Within optB88-vdW//r2SCAN+rVV10, the reaction [C6H4N3]* + MoO2Cl2 → Cl* + [C6H4N3]MoO2Cl at a full inhibitor layer of benzotriazole (bound by benzotriazole + OH* → C6H4N3* + H2O; 2.1 per nm²), less one molecule per cell, on amorphous SiO2 with 4.1 OH per nm² (1.45 nm² cell) (remark: not checked against measurements; one patch of a glass that a learned potential made; the reference layer relaxed to a lower form; the separated products may be too high; the slab has a lower form) is found to have a reaction energy (from the separated reactants to the separated products) of 0.97 eV.